Simulation summary

compound; system; functional; remark; hop length [Å]; net displacement of the most displaced host atom in the barrier-crossing event [Å]; single-hop migration barrier from the shallower site (coarser settings) [eV]; single-hop migration barrier from the deeper site (coarser settings) [eV]
amorphous GeS2; one Xe atom, at one cell's bottleneck, centred 1.48 Å from the nearest atom of the undisturbed glass, closest contact Xe to S 3.29 Å; r2SCAN+rVV10; "a learned potential made the glass; the barrier is only a lower bound for its path; the top is approximate, as no saddle converged"; 2.2; 1.1; 0.01; 0.16